First-principles data

| Formula | Space group | Functional | Result |
|---|---|---|---|
| HfTi3N4Br4 | Pm | r²SCAN+D3(BJ) | mean distance from Ti to its 4 nearest neighbours 2.018 Å; mean distance from Hf to its 4 nearest neighbours 2.118 Å |
| orthorhombic ZrTi$_3$Pb$_2$O$_4$ | #38 | r2SCAN | mean distance from Ti to its 4 nearest neighbours 2.040 Å |
| HfTiN2Br2 | P2/m | r²SCAN+D3(BJ) | mean distance from Ti to its 4 nearest neighbours 2.016 Å; mean distance from Hf to its 4 nearest neighbours 2.130 Å |